Computed values

## hexagonal tungsten disilicide (space group #191)
rSCAN results
remark: doubtful: it includes the strain energy of another functional's geometry
total energy with respect to the MoSi2 structure type: 747.1 meV per atom